crystal	system	functional	remark	Si-C distance at the transition state (a bond that the reaction forms) [Å]	Si-H distance at the transition state (a bond that the reaction forms) [Å]	H-H distance at the transition state (a bond that the reaction forms) [Å]	Si-H distance at the transition state (a bond that the reaction breaks, shorter of two) [Å]	Si-H distance at the transition state (a bond that the reaction breaks, longer of two) [Å]	C-H distance at the transition state (a bond that the reaction breaks) [Å]
vicinal 4H-SiC(0001) surface with bilayer steps and H termination	reaction SiH4(g) + H* → SiH3* + H2(g) (exchange with a surface group; the molecule's Si atom gives one of its own H atoms to the leaving group, and takes the surface's) at a surface C atom at a step's edge, periodic surface cell, 2.62 nm²	r²SCAN+rVV10	the saddle covers only a later part of the step	2.34	1.52	0.74	3.09	3.22	1.57